Calculated properties

Task: estimate the HSE06 result for In2SnS4 (Cmcm).
Answer: calculated Eg (direct) 1.39 eV, calculated band gap with SOC 0.66 eV and calculated direct band gap with SOC 1.39 eV

Q: What does r²SCAN give for HfFe₃B₂ (P6/mmm, #191)?
A: The bulk modulus B0 is 234 GPa.

Q: What does r²SCAN+rVV10 give for orthorhombic HCl?
A: The density-of-states mass of conduction electrons is 0.47 m₀, the conduction-band effective DOS at 300 K is 8.1e+18 cm⁻³, the ΔE to next CB is 1.20 eV, the hole mass is 1.9 m₀, the valence band DOS mass is 2.5 m₀ and the effective valence band density of states (300 K) is 1e+20 cm⁻³.

Task: estimate the r²SCAN result for Ta₅Nb₅Si₆ (Cm, #8) (remark: metallic, and in good metals electrons carry most of the heat).
Answer: B/G ratio 1.80, longitudinal speed of sound 6.06 km s⁻¹, transverse elastic wave velocity vt 3.42 km s⁻¹, average sound velocity 3.81 km s⁻¹, characteristic Debye temperature Θ 451 K and glass limit of κ_lat 1.1 W m⁻¹ K⁻¹

Task: estimate the r²SCAN+U result for BaNi₂F₈ (C2, #5).
Answer: magnetic ordering (Curie) temperature 42 K, magnetic transition temperature from mean-field theory (MFT) 69 K, θCW 69 K, energy width of the spin-wave spectrum 59 meV, magnon stiffness constant D 61 meV Å² and exchange stiffness 0.32 pJ/m

Q: What does r²SCAN give for LiAuCl₄ (C2/c, #15)?
A: The nearest-neighbour Au–Cl distance is 2.31 Å and the nearest-neighbour Li–Cl distance is 2.47 Å.

Task: estimate the r²SCAN result for GdInF6 (Fm-3m).
Answer: conduction-band effective mass 1.90 m₀

Q: What does r²SCAN+SOC give for Na₇H₅O (Cmcm, #63)?
A: The r²SCAN bandgap including SOC is 2.99 eV.